Simulation summary

1. GdY3Au4 (space group Pm): r2SCAN Gd 5d orbital occupancy per atom 2.2, Gd 5d-band center vs. EF (occupied states) -2.44 eV, Gd 4f orbital occupancy per atom 7.1, Gd 4f-band center vs. EF (occupied states) -5.74 eV, Y 4d orbital occupancy per atom 2.1, Y 4d-band center vs. EF (occupied states) -2.42 eV
2. Dy4Ni10Ga21 (space group C2/m): r2SCAN Drude plasma energy ħΩ_p 3.64 eV, vF,rms 5.21 ×10⁵ m/s, electrical resistivity times electron MFP 20.5 ×10⁻¹⁶ Ω m², minimum plasma frequency 1.76 eV, maximum plasma energy ħω_p 5.55 eV, resistivity–mean free path product along the best axis 9.27 ×10⁻¹⁶ Ω m²
3. ordered ZrZnIn0.5Ga0.5 (space group P-6m2): r2SCAN average Bader charge of Zr 1.24 e, average Bader charge of Zn -0.49 e, average Bader charge of In -0.72 e, average Bader charge of Ga -0.78 e
4. FeCo (space group Fd-3m): r2SCAN + SOC local orbital moment on Fe for spin quantisation along the a axis 0.043 μB, local orbital moment on Co for spin quantisation along the a axis 0.075 μB
5. BaCuCm2O5 (space group P4/mbm): r2SCAN+U EFG Vzz (Ba) -7.38 ×10²¹ V/m², asymmetry parameter of the electric field gradient at Ba 0.00, Ba quadrupolar coupling magnitude 42.1 MHz, highest NQR transition frequency for Ba 21.0 MHz, EFG Vzz (Cu) 0.98 ×10²¹ V/m², asymmetry parameter of the electric field gradient at Cu 0.54
6. ThMn2Si2 (space group I4/mmm): r2SCAN imaginary dielectric function ε2 (interband only) at 3 eV 13, imaginary dielectric function ε2 (interband only) at 5 eV 11
7. Pd3Cd (space group I4/mmm): r2SCAN PDOS(EF) of palladium 4d orbitals per eV per atom of Pd 0.55, PDOS(EF) of cadmium 4d orbitals per eV per atom of Cd 0.008
8. AcZrSbO6 (space group P-31c): r2SCAN calculated spin-orbit-corrected direct band-gap energy 4.06 eV
9. Mn2Pd4AlSn (space group R-3m): r2SCAN L* 73, CIELAB red-green coordinate a* 8, b* 11, chroma in the CIE L*a*b* colour space 13
10. ErAsSe (space group Pnma): r2SCAN bulk modulus 83 GPa
11. Ba3SiBr2 (space group Immm): r2SCAN+rVV10 reflectivity at 450 nm 24 %, reflectivity at 550 nm 25 %, reflectivity at 633 nm 23 %, reflectivity at 650 nm 23 %
12. Li5SbS4 (space group Immm): r2SCAN + SOC valence-band spin-splitting energy 0.00 meV, spin-splitting coefficient αVB 0.00 eV Å, CB spin splitting 0.00 meV, CB spin-splitting coefficient α 0.00 eV Å
13. Y2RuIrZn (space group Imm2), 99Ru Mössbauer spectrum: r2SCAN Ru isomer shift relative to Ru metal 0.04 mm/s, e²qQ for Ru -0.76 mm/s, EFG Vzz (Ru) -9.80 ×10²¹ V/m², asymmetry parameter of the electric field gradient at Ru 0.32
14. ordered Rb0.8Na0.2H (space group R-3m): HSE06 calculated Eg 3.88 eV
15. Ni6IrCu (space group P4/mmm): r2SCAN (remark: metallic, and in good metals electrons carry most of the heat) B/G ratio 2.16, longitudinal sound velocity vL 5.63 km/s, transverse sound velocity 3.01 km/s, average elastic wave velocity vm 3.36 km/s, θ_Debye 447 K, glass limit of κ_lat 1.3 W/mK
16. ScRhAu (space group P63/mmc): r2SCAN nearest-neighbour Sc–Rh distance 2.65 Å, Au–Au nearest-neighbor distance 2.75 Å